DFT results

compound; case; theory; remark; result
low-cristobalite SiO2(101) with 4.9 F per nm²; ligand transfer F* + Al(CH3)3 → CH3* + AlF(CH3)2, which hands CH3 to a top Si atom (originally bonded to 3 O and 1 F), 1.63 nm² cell; transition-state theory on r2SCAN+rVV10; "this method missed its lab check on barriers; a higher saddle may lie on the way"; "log10 of the rate per empty site in s⁻¹ for gas-phase reactant at 1 Torr crossing the barrier at 150 °C -2.7; log10 of the rate per empty site in s⁻¹ for gas-phase reactant at 1 Torr crossing the barrier at 250 °C -2.2; log10 of the rate per empty site in s⁻¹ for gas-phase reactant at 1 Torr crossing the barrier at 350 °C -1.9; log10 of the first-order rate constant in s⁻¹ for reaction of the adsorbed reactant at 150 °C 4.0; log10 of the first-order rate constant in s⁻¹ for reaction of the adsorbed reactant at 250 °C 5.4; log10 of the first-order rate constant in s⁻¹ for reaction of the adsorbed reactant at 350 °C 6.3"
H-terminated Si(111) (one H per surface Si atom); etch step (*Si)3Si• + CH3Cl(g) → (*Si)3SiCl + CH3(g) (the dangling bond taking Cl from CH3Cl), 1.15 nm² cell; transition-state theory on rev-vdW-DF2//r2SCAN+rVV10; "r2SCAN+rVV10 missed its lab check on barriers; semilocal DFT tends to lower or remove radicals' barriers"; "log10 reaction rate (s⁻¹ per free site, from gas, 1 Torr, 25 °C) 3.5; log10 reaction rate (s⁻¹ per free site, from gas, 1 Torr, 250 °C) 3.5; log10 reaction rate (s⁻¹ per free site, from gas, 1 Torr, 600 °C) 3.8; base-10 logarithm of the first-order rate constant in s⁻¹ for reaction of the adsorbed reactant at 25 °C 9.5; base-10 logarithm of the first-order rate constant in s⁻¹ for reaction of the adsorbed reactant at 250 °C 10.7"
(001) CuCl2; ligand transfer Cl* + Al(CH3)3 → CH3* + AlCl(CH3)2, which hands CH3 to a top Cu atom (originally bonded to 4 Cl), 1.67 nm² cell; transition-state theory on HSE06-D3(BJ)//r2SCAN+rVV10; "r2SCAN+rVV10 missed its lab check on barriers; a higher saddle may lie on the way; a lower magnetic state may exist; a lower path may exist; a spin crossing wasn't calculated; its electronic state is in doubt"; "log10 of the rate per empty site in s⁻¹ for gas-phase reactant at 1 Torr crossing the barrier at 150 °C -9.0; log10 of the rate per empty site in s⁻¹ for gas-phase reactant at 1 Torr crossing the barrier at 250 °C -7.2; log10 of the rate per empty site in s⁻¹ for gas-phase reactant at 1 Torr crossing the barrier at 350 °C -5.9; log10 of the first-order rate constant in s⁻¹ for reaction of the adsorbed reactant at 150 °C -2.9; log10 of the first-order rate constant in s⁻¹ for reaction of the adsorbed reactant at 250 °C 0.0; log10 of the first-order rate constant in s⁻¹ for reaction of the adsorbed reactant at 350 °C 1.9"
H-terminated Si(001)-(2×1) apart from the reaction site, with one C atom in the nearest equivalent top-layer site not bonded to the reaction site; reaction SiHCl3(g) → SiHCl2* + Cl* (dissociative adsorption) at the two atoms of one dimer (bare Si and bare Si), 2.36 nm² cell; transition-state theory on rev-vdW-DF2//r2SCAN+rVV10; r2SCAN+rVV10 missed its lab check on barriers; "base-10 logarithm of the per-site rate (s⁻¹, per free site) of barrier crossing from the gas at 1 Torr and 400 °C 1.9; base-10 logarithm of the per-site rate (s⁻¹, per free site) of barrier crossing from the gas at 1 Torr and 600 °C 1.8; base-10 logarithm of the per-site rate (s⁻¹, per free site) of barrier crossing from the gas at 1 Torr and 800 °C 1.8; base-10 logarithm of the per-site rate (s⁻¹, per free site) of barrier crossing from the gas at 1 Torr and 1000 °C 1.8; log₁₀ of the first-order rate constant for reaction from the adsorbed state, in s⁻¹, at 400 °C 9.9; log₁₀ of the first-order rate constant for reaction from the adsorbed state, in s⁻¹, at 600 °C 10.4"
otherwise H-covered Ge(001) with a (2×1) reconstruction; "reaction C2H4(g) → C2H4* (addition to dangling bonds; one C atom bonds to each site) at the two atoms of one dimer (bare Ge and bare Ge), 2.56 nm² cell"; transition-state theory on RPBE//r2SCAN+rVV10; r2SCAN+rVV10 missed its lab check on barriers; "base-10 logarithm of the per-site rate (s⁻¹, per free site) of barrier crossing from the gas at 1 Torr and 300 °C -0.4; base-10 logarithm of the per-site rate (s⁻¹, per free site) of barrier crossing from the gas at 1 Torr and 400 °C 0.0; base-10 logarithm of the per-site rate (s⁻¹, per free site) of barrier crossing from the gas at 1 Torr and 500 °C 0.2"
Si0.5Ge0.5(100)-(2×1), with one Cl on each dimer atom; etch step (*Ge)(*GeCl)(*Si)SiCl + Cl2(g) → (*Ge)(*Si)SiCl2 + *GeCl2 (Cl2 breaking the Si-Ge dimer bond), 1.22 nm² cell; transition-state theory on HSE06-D3(BJ)//r2SCAN+rVV10; "r2SCAN+rVV10 missed its lab check on barriers; a lower path may exist; one random arrangement of the alloy"; "log10 of the rate per empty site in s⁻¹ for gas-phase reactant at 1 Torr crossing the barrier at 25 °C -21.3; log10 of the rate per empty site in s⁻¹ for gas-phase reactant at 1 Torr crossing the barrier at 250 °C -11.3; log10 of the rate per empty site in s⁻¹ for gas-phase reactant at 1 Torr crossing the barrier at 600 °C -5.8; log10 of the first-order rate constant in s⁻¹ for reaction of the adsorbed reactant at 25 °C -14.6; log10 of the first-order rate constant in s⁻¹ for reaction of the adsorbed reactant at 250 °C -3.5"
AlN(0001) with 75% of the surface Al atoms terminated by OH and 25% by H2O; etch step *Al + *OH + HF(g) → *Al-F + H2O(g) (HF turning OH into H2O), 1.00 nm² cell; transition-state theory on r2SCAN+rVV10; "not checked against measurements; the polar slab has an unscreened field; the surface is metastable, as it has a lower form"; "log10 of the rate per empty site in s⁻¹ for gas-phase reactant at 1 Torr crossing the barrier at 250 °C 4.1; log10 of the rate per empty site in s⁻¹ for gas-phase reactant at 1 Torr crossing the barrier at 600 °C 3.0"
β-Si3N4(0001) with a NH2 coverage of 6.0 nm⁻² and a NH coverage of 6.0 nm⁻²; "etch step (*N)2SiF2 + H(g) → (*N)SiHF2 + *N• (H• breaking the Si-N back bond, from the Si side; once the site has reacted with 1 HF; the site also has a dative bond to *NH2), 1.50 nm² cell"; transition-state theory on HSE06-D3(BJ)//r2SCAN+rVV10; "this method missed its lab check on barriers; a lower path may exist; semilocal DFT tends to lower or remove radicals' barriers"; "log10 of the rate per empty site in s⁻¹ for gas-phase reactant at 1 Torr crossing the barrier at 25 °C -7.4; log10 of the rate per empty site in s⁻¹ for gas-phase reactant at 1 Torr crossing the barrier at 250 °C -2.2; log10 of the rate per empty site in s⁻¹ for gas-phase reactant at 1 Torr crossing the barrier at 600 °C 0.5"
hydroxylated anatase TiO2(001) (4.7 terminal OH nm⁻²); "reaction O-Ti(NMe2)3* + H2O → O-Ti(NMe2)2(OH)* + HNMe2 (co-reactant's ligand exchange; following O-H* + Ti(NMe2)4 → O-Ti(NMe2)3* + HNMe2; the grafted Ti is bonded to one O of the surface), 1.28 nm² cell"; transition-state theory on r2SCAN+rVV10; "this method missed its lab check on barriers; a barrierless path may exist; a higher saddle may lie on the way; a lower path may exist"; "base-10 logarithm of the per-site rate (s⁻¹, per free site) of barrier crossing from the gas at 1 Torr and 100 °C 1.6; base-10 logarithm of the per-site rate (s⁻¹, per free site) of barrier crossing from the gas at 1 Torr and 200 °C 1.7; base-10 logarithm of the per-site rate (s⁻¹, per free site) of barrier crossing from the gas at 1 Torr and 300 °C 1.8; base-10 logarithm of the per-site rate (s⁻¹, per free site) of barrier crossing from the gas at 1 Torr and 400 °C 1.9; log₁₀ of the first-order rate constant for reaction from the adsorbed state, in s⁻¹, at 100 °C 3.6; log₁₀ of the first-order rate constant for reaction from the adsorbed state, in s⁻¹, at 200 °C 5.5"
amorphous InGaZnO4 with 6.9 OH/nm²; "reaction O-GaMe2* + H2O → O-GaMe(OH)* + CH4 (co-reactant's ligand exchange; following O-H* + GaMe3 → O-GaMe2* + CH4; the grafted Ga is bonded to two O of the surface), 1.16 nm² cell"; transition-state theory on ωB97M-V//r2SCAN+rVV10; "r2SCAN+rVV10 missed its lab check on barriers; a lower path may exist; one patch of a glass that a learned potential made; other bonds change too; the barrier may be largely the molecule's release from another site"; "base-10 logarithm of the per-site rate (s⁻¹, per free site) of barrier crossing from the gas at 1 Torr and 200 °C -5.2; base-10 logarithm of the per-site rate (s⁻¹, per free site) of barrier crossing from the gas at 1 Torr and 300 °C -4.0; base-10 logarithm of the per-site rate (s⁻¹, per free site) of barrier crossing from the gas at 1 Torr and 400 °C -3.2; log₁₀ of the first-order rate constant for reaction from the adsorbed state, in s⁻¹, at 100 °C -7.8; log₁₀ of the first-order rate constant for reaction from the adsorbed state, in s⁻¹, at 200 °C -3.5; log₁₀ of the first-order rate constant for reaction from the adsorbed state, in s⁻¹, at 300 °C -0.7"
(0001) surface of fluorinated α-Al2O3, 15.3 F atoms/nm²; ligand transfer F* + SiCl3(CH3) → Cl* + SiFCl2(CH3), which hands Cl to a top Al atom (originally bonded to 3 O and 3 F), 1.37 nm² cell; transition-state theory on HSE06-D3(BJ)//r2SCAN+rVV10; "r2SCAN+rVV10 missed its lab check on barriers; a higher saddle may lie on the way; a surface atom is also pulled from its site"; "log10 of the rate per empty site in s⁻¹ for gas-phase reactant at 1 Torr crossing the barrier at 150 °C -31.3; log10 of the rate per empty site in s⁻¹ for gas-phase reactant at 1 Torr crossing the barrier at 250 °C -25.0; log10 of the rate per empty site in s⁻¹ for gas-phase reactant at 1 Torr crossing the barrier at 350 °C -20.7; log10 of the first-order rate constant in s⁻¹ for reaction of the adsorbed reactant at 150 °C -24.7; log10 of the first-order rate constant in s⁻¹ for reaction of the adsorbed reactant at 250 °C -17.6; log10 of the first-order rate constant in s⁻¹ for reaction of the adsorbed reactant at 350 °C -12.8"
hydroxylated monoclinic-phase HfO2 (-111), OH site density 2.3 per nm² terminal plus 2.3 per nm² bridging; "reaction O-Hf(C5H5)(NMe2)2* + H2O → O-Hf(C5H5)(NMe2)(OH)* + HNMe2 (co-reactant's ligand exchange; following O-H* + HfCp(NMe2)3 → O-Hf(C5H5)(NMe2)2* + HNMe2; the grafted Hf is bonded to two O of the surface), 1.31 nm² cell"; transition-state theory on rev-vdW-DF2//r2SCAN+rVV10; "r2SCAN+rVV10 missed its lab check on barriers; a higher saddle may lie on the way; the barrier may be largely the molecule's release from another site"; "base-10 logarithm of the per-site rate (s⁻¹, per free site) of barrier crossing from the gas at 1 Torr and 300 °C -5.8; base-10 logarithm of the per-site rate (s⁻¹, per free site) of barrier crossing from the gas at 1 Torr and 400 °C -4.7; log₁₀ of the first-order rate constant for reaction from the adsorbed state, in s⁻¹, at 100 °C -13.2; log₁₀ of the first-order rate constant for reaction from the adsorbed state, in s⁻¹, at 200 °C -7.7; log₁₀ of the first-order rate constant for reaction from the adsorbed state, in s⁻¹, at 300 °C -4.2; log₁₀ of the first-order rate constant for reaction from the adsorbed state, in s⁻¹, at 400 °C -1.7"